| Crystal | System | Method | Mean atomic charge of Hf from Bader analysis [e] | Mean atomic charge of Zr from Bader analysis [e] | Mean atomic charge of O from Bader analysis [e] |
|---|---|---|---|---|---|
| Hf0.5Zr0.5O2 in the antipolar orthorhombic phase, space group Pbca (No. 61) | film constrained in plane to the (001) net of the polar phase, biaxially strained by 0%, own lowest-energy orientation, alloy modeled by one Hf16Zr16O64 SQS | r²SCAN+rVV10 | 2.73 | 2.69 | -1.36 |